DFT results

crystal; symmetry; system; theory; remark; result
rhombohedral perovskite LaAlO3; -; Ag atom occupying an Al lattice site (AgAl); HSE06; -; emission width at 300 K (hole capture at charge -2) 0.78 eV
Ga3AlP4; P-43m; Sb on Ga's site, an ordered alloy; DD-RSH-CAM; -; emission width at 300 K (hole capture at charge +1) 0.27 eV
ordered Ga0.125Al0.875N; No. 8; Sr atom occupying an Al lattice site (SrAl), ordered alloy, Wyckoff position 2a, coordinated by 4 N at an average distance of 1.90 Å; DD-RSH-CAM; "a lower state may be missing; this method missed its lab check on levels"; emission width at 300 K (electron capture at charge 0) 0.60 eV
InAl3P4; P-43m; Ti on Al's site, an ordered alloy; HSE06; this method missed its lab check on levels; emission width at 300 K (electron capture at charge +1) 0.28 eV
alpha-TeO2; -; Pd in an interstitial position (Pd_{i}); HSE06; "a lower state may be missing; this method missed its lab check on levels"; emission width at 300 K (hole capture at charge 0) 0.66 eV
cubic Sc2O3; -; Co atom occupying a Sc lattice site (CoSc), lattice site of multiplicity 8 and Wyckoff letter a, bonded to 6 O, bond lengths averaging 2.12 Å; HSE06; this method missed its lab check on levels; emission width at 300 K (electron capture at charge 0) 0.65 eV
normal spinel MgAl2O4; -; Sr atom occupying an Al lattice site (SrAl); DD-RSH-CAM; "a lower state may be missing; this method missed its lab check on levels"; emission width at 300 K (electron capture at charge 0) 0.79 eV
ordered Mg0.5Zn0.5Se; No. 115; Ag atom occupying a Mg lattice site (AgMg), ordered alloy; HSE06; a lower state may be missing; emission width at 300 K (electron capture at charge 0) 0.29 eV